| formula | case | functional | remark | result |
|---|---|---|---|---|
| monolayer GaSe-type AlSe on a polar monolayer of CuInP2Se6 | √3×√3 on 1×1 cells, rotated by 30°, the polar layer strained to fit, the polar layer's dipole away from GaSe-type AlSe, which lies on its side without the Cu | HSE06 on r2SCAN+rVV10 geometries | not checked against measurements | valence band offset (GaSe-type AlSe's edge minus the polar layer's) 0.209 eV; valence band edge of GaSe-type AlSe relative to the vacuum below the polar layer -5.927 eV; conduction band offset (GaSe-type AlSe's edge minus the polar layer's) 0.883 eV; conduction band edge of GaSe-type AlSe relative to the vacuum below the polar layer -3.266 eV |
| polar monolayer CuGaP2Se6 carrying a H-MoTe2 monolayer on top | √3×√3 on 1×1 cells, rotated by 30°, the polar layer strained to fit, the polar layer's dipole away from H-MoTe2, which lies on its side without the Cu | r2SCAN+rVV10 | not checked against measurements; the polarity is only the starting one, as the polar layer doesn't keep both | valence band offset (H-MoTe2's edge minus the polar layer's) 0.005 eV; valence band edge of H-MoTe2 relative to the vacuum below the polar layer -5.013 eV; conduction band offset (H-MoTe2's edge minus the polar layer's) 0.312 eV; conduction band edge of H-MoTe2 relative to the vacuum below the polar layer -3.818 eV |
| single-layer SnS2 stacked on polar single-layer CuGaP2Se6 | √3×√3 on 1×1 cells, rotated by 30°, the polar layer strained to fit, the polar layer's dipole away from SnS2, which lies on its side without the Cu | optB86b-vdW | not checked against measurements | valence band offset (SnS2's edge minus the polar layer's) -0.905 eV; valence band edge of SnS2 relative to the vacuum below the polar layer -6.422 eV; conduction band offset (SnS2's edge minus the polar layer's) -0.109 eV; conduction band edge of SnS2 relative to the vacuum below the polar layer -4.861 eV |
| HfSe2/Al2Se3 heterobilayer with polar α-In2Se3-type Al2Se3 | 1×1 on 1×1 cells, the polar layer strained to fit, the polar layer's dipole towards HfSe2, which lies on its fourfold side | r2SCAN+rVV10 | not checked against measurements; rough, as the gap is nearly or fully closed | valence band offset (HfSe2's edge minus the polar layer's) -0.909 eV; valence band edge of HfSe2 relative to the vacuum below the polar layer -7.764 eV; conduction band offset (HfSe2's edge minus the polar layer's) -1.961 eV; conduction band edge of HfSe2 relative to the vacuum below the polar layer -6.831 eV |